DFT results

formula, case, theory, remark, result
solid Al(C11H24N3)3 (C11H24N3 has SMILES CCN(CC)C(=NC(C)C)[N-]C(C)C), "molecular solid, C2/c, 2 f.u. per primitive cell, assumed isostructural with the indium analogue", PBE0-D4//rev-vdW-DF2, the same calculation in rev-vdW-DF2 missed its lab check on differences between like compounds, E_sub (no ZPE or thermal corrections) 126.7 kJ/mol; sublimation enthalpy at 298 K from the static energy with a −2RT correction 121.8 kJ/mol; DFT-D4 dispersion term in the electronic sublimation energy 165.4 kJ/mol
solid Ni(C12H28NP2Te)2 (C12H28NP2Te has SMILES CC(C)P(N=P([Te-])(C(C)C)C(C)C)C(C)C), "molecular crystal, space group P-1, 1 formula unit per primitive cell", PBE0-D4//rev-vdW-DF2, the same calculation in rev-vdW-DF2 missed its lab check on differences between like compounds, E_sub (no ZPE or thermal corrections) 169.2 kJ/mol; latent heat of sublimation at 298 K 165.8 kJ/mol; DFT-D4 dispersion term in the electronic sublimation energy 197.6 kJ/mol
sublimation Cu2(C10H21N2O)2(s) → Cu2(C10H21N2O)2(g) (C10H21N2O has SMILES CC(C)N=C([N-]C(C)C)OC(C)C), "molecular solid, space group P21/c, 4 f.u. per primitive cell, ordered approximation to the disordered crystal", r2SCAN-D4//rev-vdW-DF2, the same calculation in rev-vdW-DF2 missed its lab check on differences between like compounds, E_sub (no ZPE or thermal corrections) 133.8 kJ/mol; sublimation enthalpy at 298 K from the static energy with a −2RT correction 128.8 kJ/mol; DFT-D4 dispersion term in the electronic sublimation energy 95.5 kJ/mol
solid Ga(thf)Cl3, "molecular crystal, SG P21/m, 2 f.u./primitive cell", r2SCAN-D4//rev-vdW-DF2, the same calculation in rev-vdW-DF2 missed its lab check on differences between like compounds, E_sub (no ZPE or thermal corrections) 88.6 kJ/mol; latent heat of sublimation at 298 K 83.5 kJ/mol; DFT-D4 dispersion term in the electronic sublimation energy 44.0 kJ/mol
bulk solid Al(C₆H₁₅N)Br₃ (C₆H₁₅N structure in SMILES: CCN(CC)CC), "molecular crystal, space group Pna21, 4 formula units per primitive cell, an ordered model of a disordered crystal", r2SCAN+rVV10//rev-vdW-DF2, the same calculation in rev-vdW-DF2 missed its lab check on differences between like compounds, E_sub (no ZPE or thermal corrections) 116.1 kJ/mol; sublimation enthalpy at 298 K from the static energy with a −2RT correction 111.1 kJ/mol
solid Sn(C8H15N2)2 (C8H15N2 has SMILES CC(C)(C)N=C1CCC[N-]1), "molecular crystal, SG P21/c, 4 f.u./primitive cell", rev-vdW-DF2, this method missed its lab check on differences between like compounds; this functional's sublimation energies depend on the pseudopotentials, E_sub (no ZPE or thermal corrections) 128.4 kJ/mol; sublimation enthalpy at 298 K from the static energy with a −2RT correction 123.4 kJ/mol; cohesive energy of the crystal relative to unrelaxed molecules 137.1 kJ/mol; negative of the monomer deformation energy in the crystal (−E_def) -8.8 kJ/mol
sublimation Zn(C4H7O2)2(s) → Zn(C4H7O2)2(g) (C4H7O2 has SMILES CC(C)C(=O)[O-]), "chain structure, space group P21, 4 formula units per primitive cell", PBE0-D4//rev-vdW-DF2, "the same calculation in rev-vdW-DF2 missed its lab check on differences between like compounds; the volume may be wrong, to judge by measurements", E_sub (no ZPE or thermal corrections) 190.4 kJ/mol; sublimation enthalpy at 298 K from the static energy with a −2RT correction 185.5 kJ/mol; DFT-D4 dispersion term in the electronic sublimation energy 89.8 kJ/mol
solid-to-gas conversion of 1/2 In₂I₆ into InI₃, "molecular solid, P21/c, 2 f.u. per primitive cell, assumed isostructural with the gallium analogue", r2SCAN+rVV10//rev-vdW-DF2, "the same calculation in rev-vdW-DF2 missed its lab check on differences between like compounds; the real compound may be bridged, and far less volatile", E_sub (no ZPE or thermal corrections) 115.4 kJ/mol; latent heat of sublimation at 298 K 110.4 kJ/mol
solid Co(C12H13)2 (C12H13 has SMILES Cc1cc2c(C)ccc(C)[c-]2c1), "molecular crystal, space group P-1, 1 formula unit per primitive cell", r2SCAN+rVV10//rev-vdW-DF2, the same calculation in rev-vdW-DF2 missed its lab check on differences between like compounds, E_sub (no ZPE or thermal corrections) 130.6 kJ/mol; sublimation enthalpy at 298 K from the static energy with a −2RT correction 125.6 kJ/mol
the sublimation 1/2 Cu2(C7H12N3)2(s) → CuC7H12N3(g) (C7H12N3 has SMILES C1CN=C2[N-]CCCN2C1), "molecular crystal, space group P21/c, 2 formula units per primitive cell", r2SCAN-D4//rev-vdW-DF2, the same calculation in rev-vdW-DF2 missed its lab check on differences between like compounds, E_sub (no ZPE or thermal corrections) 324.9 kJ/mol; latent heat of sublimation at 298 K 318.5 kJ/mol
solid Si4O4Cl8 (SMILES Cl[Si]1(Cl)O[Si](Cl)(Cl)O[Si](Cl)(Cl)O[Si](Cl)(Cl)O1), "molecular crystal, space group P1̄, Z = 1 in the primitive cell", PBE0-D4//rev-vdW-DF2, the same calculation in rev-vdW-DF2 missed its lab check on differences between like compounds, E_sub (no ZPE or thermal corrections) 125.1 kJ/mol; latent heat of sublimation at 298 K 120.4 kJ/mol; DFT-D4 dispersion term in the electronic sublimation energy 144.2 kJ/mol
solid Rh(hfac)(C2H4)2, 4 formula units per primitive unit cell of the Pnma molecular crystal, rev-vdW-DF2, this method missed its lab check on differences between like compounds; this functional's sublimation energies depend on the pseudopotentials, E_sub (no ZPE or thermal corrections) 91.1 kJ/mol; latent heat of sublimation at 298 K 85.6 kJ/mol; cohesive energy of the crystal relative to unrelaxed molecules 92.3 kJ/mol; negative of the monomer deformation energy in the crystal (−E_def) -1.2 kJ/mol
solid Al(NMe3)2Cl2H, 4 formula units per primitive unit cell of the Pnma molecular crystal, rev-vdW-DF2, this method missed its lab check on differences between like compounds; this functional's sublimation energies depend on the pseudopotentials, E_sub (no ZPE or thermal corrections) 100.9 kJ/mol; sublimation enthalpy at 298 K from the static energy with a −2RT correction 95.9 kJ/mol; cohesive energy of the crystal relative to unrelaxed molecules 102.3 kJ/mol; negative of the monomer deformation energy in the crystal (−E_def) -1.4 kJ/mol
solid In(iPr-amd)3, "molecular crystal, space group R3, 1 formula unit per primitive cell, an ordered model of a disordered crystal", rev-vdW-DF2, this method missed its lab check on differences between like compounds; this functional's sublimation energies depend on the pseudopotentials, E_sub (no ZPE or thermal corrections) 140.2 kJ/mol; latent heat of sublimation at 298 K 137.4 kJ/mol; cohesive energy of the crystal relative to unrelaxed molecules 148.4 kJ/mol; negative of the monomer deformation energy in the crystal (−E_def) -8.3 kJ/mol
sublimation Rh2(C5HF6N2)4(MeCN)2(s) → Rh2(C5HF6N2)4(MeCN)2(g) (C5HF6N2 has SMILES FC(F)(F)c1cc(C(F)(F)F)[n-]n1), "molecular crystal, space group P1̄, Z = 1 in the primitive cell", r2SCAN-D4//rev-vdW-DF2, the same calculation in rev-vdW-DF2 missed its lab check on differences between like compounds, E_sub (no ZPE or thermal corrections) 162.0 kJ/mol; sublimation enthalpy at 298 K from the static energy with a −2RT correction 157.1 kJ/mol; DFT-D4 dispersion term in the electronic sublimation energy 102.8 kJ/mol
solid W(C5H12N2S)(CO)5 (C5H12N2S has SMILES CN(C)C(=S)N(C)C), "molecular crystal, SG P21/c, 4 f.u./primitive cell", r2SCAN-D4//rev-vdW-DF2, the same calculation in rev-vdW-DF2 missed its lab check on differences between like compounds, E_sub (no ZPE or thermal corrections) 128.2 kJ/mol; latent heat of sublimation at 298 K 122.8 kJ/mol; DFT-D4 dispersion term in the electronic sublimation energy 67.7 kJ/mol
solid W(C6H9N2O)2O2 (C6H9N2O has SMILES CC(C)([O-])n1cccn1), "molecular crystal, space group Cc, 2 formula units per primitive cell, hypothetical packing copied from the Mo analogue", rev-vdW-DF2, this method missed its lab check on differences between like compounds; this functional's sublimation energies depend on the pseudopotentials, E_sub (no ZPE or thermal corrections) 164.2 kJ/mol; sublimation enthalpy at 298 K from the static energy with a −2RT correction 159.3 kJ/mol; cohesive energy of the crystal relative to unrelaxed molecules 177.2 kJ/mol; negative of the monomer deformation energy in the crystal (−E_def) -13.0 kJ/mol
sublimation 1/2 In2(CH2SiMe3)4(OSiMe3)2(s) → InC11H31OSi3(g) (CH2SiMe3 has SMILES C[Si](C)(C)[CH2-]), "molecular crystal, SG P1̄, 2 f.u./primitive cell", PBE0-D4//rev-vdW-DF2, the same calculation in rev-vdW-DF2 missed its lab check on differences between like compounds, E_sub (no ZPE or thermal corrections) 173.2 kJ/mol; sublimation enthalpy at 298 K from the static energy with a −2RT correction 168.2 kJ/mol
solid Rh(C13H19)(cod) (C13H19 has SMILES C=C(C)[CH-]C1=CCC2CC1C2(C)C), "molecular crystal, space group P21, 4 formula units per primitive cell, hypothetical packing copied from the Ir analogue", r2SCAN+rVV10//rev-vdW-DF2, the same calculation in rev-vdW-DF2 missed its lab check on differences between like compounds, E_sub (no ZPE or thermal corrections) 125.8 kJ/mol; sublimation enthalpy at 298 K from the static energy with a −2RT correction 120.9 kJ/mol
sublimation Cu4(hmds)4(s) → Cu4(hmds)4(g), "molecular crystal, SG P2/c, 2 f.u./primitive cell", r2SCAN-D4//rev-vdW-DF2, the same calculation in rev-vdW-DF2 missed its lab check on differences between like compounds, E_sub (no ZPE or thermal corrections) 164.9 kJ/mol; sublimation enthalpy at 298 K from the static energy with a −2RT correction 160.0 kJ/mol; DFT-D4 dispersion term in the electronic sublimation energy 127.7 kJ/mol
solid W(C6H9)(C5H5)(CO)2 (C6H9 has SMILES C1=CCCC[CH-]1), "molecular solid, P21/c, 4 f.u. per primitive cell, assumed isostructural with the chromium analogue", rev-vdW-DF2, this method missed its lab check on differences between like compounds; this functional's sublimation energies depend on the pseudopotentials, E_sub (no ZPE or thermal corrections) 113.7 kJ/mol; sublimation enthalpy at 298 K from the static energy with a −2RT correction 108.8 kJ/mol; cohesive energy of the crystal relative to unrelaxed molecules 115.5 kJ/mol; negative of the monomer deformation energy in the crystal (−E_def) -1.7 kJ/mol
solid Al(hmds)(C7H13N)H2 (C7H13N has SMILES C1CN2CCC1CC2), "molecular solid, P21/c, 4 f.u. per primitive cell, assumed isostructural with the gallium analogue", r2SCAN+rVV10//rev-vdW-DF2, the same calculation in rev-vdW-DF2 missed its lab check on differences between like compounds, E_sub (no ZPE or thermal corrections) 132.0 kJ/mol; sublimation enthalpy at 298 K from the static energy with a −2RT correction 127.1 kJ/mol
the sublimation 1/2 W2(O2CCF3)4(s) → WC4F6O4(g), "molecules joined by long bonds, space group P-1, 1 formula unit per primitive cell, hypothetical packing copied from the Mo analogue", r2SCAN+rVV10//rev-vdW-DF2, the same calculation in rev-vdW-DF2 missed its lab check on differences between like compounds, E_sub (no ZPE or thermal corrections) 441.4 kJ/mol; latent heat of sublimation at 298 K 433.8 kJ/mol
solid Ga(CH2tBu)(acac)(Me) (CH2tBu has SMILES CC(C)(C)[CH2-]), "molecular solid, P21/c, 4 f.u. per primitive cell, assumed isostructural with the indium analogue", r2SCAN+rVV10//rev-vdW-DF2, the same calculation in rev-vdW-DF2 missed its lab check on differences between like compounds, E_sub (no ZPE or thermal corrections) 93.7 kJ/mol; sublimation enthalpy at 298 K from the static energy with a −2RT correction 88.7 kJ/mol
solid Sn(C6H6NSe)(Me)2Cl (C6H6NSe has SMILES Cc1cccnc1[Se-]), "molecular crystal, SG P21/c, 4 f.u./primitive cell", rev-vdW-DF2, this method missed its lab check on differences between like compounds; this functional's sublimation energies depend on the pseudopotentials, E_sub (no ZPE or thermal corrections) 112.3 kJ/mol; sublimation enthalpy at 298 K from the static energy with a −2RT correction 107.4 kJ/mol; cohesive energy of the crystal relative to unrelaxed molecules 121.2 kJ/mol; negative of the monomer deformation energy in the crystal (−E_def) -8.8 kJ/mol
solid Mo(C2HF2N)(CO)5 (C2HF2N has SMILES [C-]#[N+]C(F)F), "molecular solid, P1̄, 2 f.u. per primitive cell, assumed isostructural with the chromium analogue", r2SCAN+rVV10//rev-vdW-DF2, the same calculation in rev-vdW-DF2 missed its lab check on differences between like compounds, E_sub (no ZPE or thermal corrections) 106.9 kJ/mol; latent heat of sublimation at 298 K 101.1 kJ/mol
solid W(C11H19N2)2(NtBu)2 (C11H19N2 has SMILES CC(C)(C)c1cc(C(C)(C)C)[n-]n1), "molecular crystal, space group P21/c, 4 formula units per primitive cell", rev-vdW-DF2, this method missed its lab check on differences between like compounds; this functional's sublimation energies depend on the pseudopotentials, E_sub (no ZPE or thermal corrections) 152.1 kJ/mol; sublimation enthalpy at 298 K from the static energy with a −2RT correction 147.2 kJ/mol; cohesive energy of the crystal relative to unrelaxed molecules 157.7 kJ/mol; negative of the monomer deformation energy in the crystal (−E_def) -5.6 kJ/mol
solid Ga(NH3)Cl3, "molecular crystal, space group Pbca, 8 formula units per primitive cell, hypothetical packing copied from the Al analogue", r2SCAN+rVV10//rev-vdW-DF2, the same calculation in rev-vdW-DF2 missed its lab check on differences between like compounds; a free molecule has an imaginary mode, E_sub (no ZPE or thermal corrections) 115.8 kJ/mol; latent heat of sublimation at 298 K 110.8 kJ/mol
solid C3H12BN (SMILES [BH3-][N+](C)(C)C), "molecular crystal, space group R3m, 1 formula unit per primitive cell", r2SCAN-D4//rev-vdW-DF2, the same calculation in rev-vdW-DF2 missed its lab check on differences between like compounds, E_sub (no ZPE or thermal corrections) 68.2 kJ/mol; latent heat of sublimation at 298 K 62.5 kJ/mol; DFT-D4 dispersion term in the electronic sublimation energy 26.2 kJ/mol
solid In2(C10H22N2O2)(Me)4 (C10H22N2O2 has SMILES CC(C)(C)N([O-])CCN([O-])C(C)(C)C), "molecular solid, C2/c, 2 f.u. per primitive cell, assumed isostructural with the gallium analogue", r2SCAN+rVV10//rev-vdW-DF2, "the same calculation in rev-vdW-DF2 missed its lab check on differences between like compounds; the real compound may be bridged, and far less volatile", E_sub (no ZPE or thermal corrections) 126.4 kJ/mol; sublimation enthalpy at 298 K from the static energy with a −2RT correction 121.4 kJ/mol
solid La(C11H17)3 (C11H17 has SMILES CCc1c(C)c(C)[c-](C)c1C), "molecular crystal, space group P-1, 2 formula units per primitive cell", r2SCAN+rVV10//rev-vdW-DF2, the same calculation in rev-vdW-DF2 missed its lab check on differences between like compounds, E_sub (no ZPE or thermal corrections) 182.6 kJ/mol; sublimation enthalpy at 298 K from the static energy with a −2RT correction 177.7 kJ/mol
solid Zn(tBu)2, "molecular crystal, space group Pnma, 4 formula units per primitive cell", PBE0-D4//rev-vdW-DF2, the same calculation in rev-vdW-DF2 missed its lab check on differences between like compounds, E_sub (no ZPE or thermal corrections) 65.6 kJ/mol; latent heat of sublimation at 298 K 61.3 kJ/mol; DFT-D4 dispersion term in the electronic sublimation energy 73.8 kJ/mol